one F atom on free-standing graphene with a six-atom hole (one ring) whose 6 rim atoms each carry one H
functional: rev-vdW-DF2 on r2SCAN+rVV10 geometries
remark: barely checked against measurements
energy relative to an adatom on the pristine sheet, at its deepest site: -1.10 eV